First-principles data

| Crystal | Case | Functional | Remark | lg(k/s⁻¹) for the reaction starting from the adsorbed state, 250 °C |
|---|---|---|---|---|
| amorphous SiO2 slab terminated by 4.1 F per nm² | reaction HfCl4 → HfCl3* + Cl* (opening one of the surface's Si-O bonds), 1.45 nm² cell, gas at 10 Pa | transition-state theory on rev-vdW-DF2//r2SCAN+rVV10 | this method missed its lab check on sticking probabilities; one patch of a glass that a learned potential made; the slab has a lower form; with estimated vibrations | 1.3 |